With SG4, we obtain for lead incorporated on the strontium sublattice (PbSr) (6-fold site) in Mo1 O5 Sr2 (space group No. 12) (1/8 substitution) a substitutional energy of 3.34 eV. Calculations on lanthanum incorporated on the barium sublattice (LaBa) in As2 Ba1 Ca1 Cd1 (space group No. 36) (1/6 substitution) with PBEsol (remark: doubtful) yield a substitutional energy of 0.46 eV. Calculations on magnesium incorporated on the calcium sublattice (MgCa) in Au4 Ca3 Y1 (space group No. 229) (1/12 substitution) with PBEsol yield a substitutional energy of 0.54 eV. With r2SCAN+SOC, we obtain for gallium incorporated on the silicon sublattice (GaSi) (site 2 of 3) in Ca2 Ir3 Pt1 Si4 (space group No. 21) (1/12 substitution) (remark: doubtful: it includes the strain energy of another functional's geometry) a substitutional energy of 0.45 eV. With r2SCAN, we obtain for Ni substituting for Pt in Sc4RhPt2Pd (space group R-3m) (1 in 8) a substitutional energy of 1.80 eV. Calculations on rhenium incorporated on the silicon sublattice (ReSi) in Ni1 Si2 (space group No. 225) (1/32 substitution) with r2SCAN (remark: doubtful) yield a substitutional energy of 1.01 eV. Calculations on lead incorporated on the aluminum sublattice (PbAl) (site 1 of 2) in Al2 In1 N4 Sc1 (space group No. 25) (1/8 substitution) with HSE06 (remark: doubtful: it includes the strain energy of another functional's geometry) yield a substitutional energy of 7.48 eV. Calculations on aluminum incorporated on the zinc sublattice (AlZn) (4-fold site) in Ba2 In2 Zn3 (space group No. 12) (1/12 substitution) with r2SCAN yield a substitutional energy of -0.07 eV. Calculations on indium incorporated on the gold sublattice (InAu) (site 2 of 3) in Ag1 Au4 Ga3 La2 (space group No. 21) (1/12 substitution) with HSE06 yield a substitutional energy of 0.19 eV. With PBEsol, we obtain for a substitutional platinum atom (PtFe) in fcc Fe (space group No. 225) (1/27 substitution) (remark: doubtful) a substitutional energy of -0.05 eV. With PBEsol, we obtain for bismuth incorporated on the tin sublattice (BiSn) in Ba2 Ca1 Se4 Sn1 (space group No. 10) (1/4 substitution) (remark: doubtful) a substitutional energy of 1.07 eV. With PET-OMat-S (machine-learned potential), we obtain for palladium incorporated on the gold sublattice (PdAu) in auricupride (AuCu3) (1/8 substitution) a substitutional energy of -0.28 eV. Calculations on scandium incorporated on the lithium sublattice (ScLi) (site 1 of 2) in hexagonal LiO (1/16 substitution) with HSE06 yield a substitutional energy of -3.64 eV. Calculations on aluminum incorporated on the gallium sublattice (AlGa) in C1 Ga2 Mo2 (space group No. 194) (1/16 substitution) with PET-OMAD-S (machine-learned potential) yield a substitutional energy of 0.04 eV. Calculations on O substituting for S (6-fold site) in BaHfS3 (space group Cmmm) (1 in 18) with HSE06 yield a substitutional energy of -2.50 eV. Calculations on silicon incorporated on the germanium sublattice (SiGe) in Au7 Ge2 K4 (space group No. 166) (1/4 substitution) with BLYP (remark: doubtful: it includes the strain energy of another functional's geometry) yield a substitutional energy of -0.25 eV. With AM05, we obtain for silicon incorporated on the arsenic sublattice (SiAs) in As1 Ca1 P1 Pd2 (space group No. 107) (1/9 substitution) (remark: doubtful: it includes the strain energy of another functional's geometry) a substitutional energy of -0.47 eV. Calculations on iridium incorporated on the titanium sublattice (IrTi) in corundum-type Ti2O3 (space group No. 167) (1/16 substitution) with PBEsol yield a substitutional energy of 6.83 eV. Calculations on cadmium incorporated on the magnesium sublattice (CdMg) in Ca2 Mg1 Zn3 (space group No. 194) (1/6 substitution) with HSE06 yield a substitutional energy of -0.39 eV. Calculations on iron incorporated on the gallium sublattice (FeGa) (site 4 of 4) in Al3 As8 Ga4 In1 (space group No. 6) (1/16 substitution) with r2SCAN yield a substitutional energy of 1.61 eV. With PBEsol, we obtain for iron incorporated on the vanadium sublattice (Fe(V)) in C1 V2 (space group No. 164) (1/18 substitution) a substitutional energy of 0.90 eV. With HSE06+D3(BJ), we obtain for lead incorporated on the tin sublattice (PbSn) (site 1 of 2) in S3 Se1 Sn1 Zr1 (space group No. 156) (1/6 substitution) (remark: doubtful: it includes the strain energy of another functional's geometry) a substitutional energy of 1.56 eV. Calculations on selenium incorporated on the antimony sublattice (SeSb) (site 1 of 3) in Al6 As1 P2 Sb3 (space group No. 156) (1/12 substitution) with PET-OMat-S (machine-learned potential) yield a substitutional energy of -0.94 eV. Calculations on boron incorporated on the nitrogen sublattice (BN) (next to 3 Nb and 3 Zr) in Hf1 N4 Nb2 Zr1 (space group No. 187) (1/16 substitution) with HSE06 yield a substitutional energy of 2.03 eV.